DFT results

Task: estimate the DFT (LDA) result for AsCuTe in P$\bar{3}$m1, #164.
Answer: density of states within about 0.2 eV of the Fermi energy 0.337 states/eV per atom

Q: What does DFT (LDA) give for Cs$_2$FH$_2$I$_3$ in Fmm2, #42?
A: The electron effective mass is 0.36 mₑ.